Simulation summary

wurtzite AlN co-doped with Be (12.5% of cation sites) and Ge (12.5% of cation sites) (fully relaxed, single Al<sub>36</sub>Be<sub>6</sub>Ge<sub>6</sub>N<sub>48</sub> SQS) was studied in r2SCAN+rVV10, where its average internal parameter u equals 0.3807.

Within r2SCAN+rVV10, wurtzite Al<sub>0.67</sub>Sc<sub>0.33</sub>N in which Ti replaces 8.33% of the cations and C replaces 8.33% of the anions (fully relaxed, single Al<sub>28</sub>Sc<sub>16</sub>Ti<sub>4</sub>C<sub>4</sub>N<sub>44</sub> SQS) is found to have an average internal parameter u of 0.4031.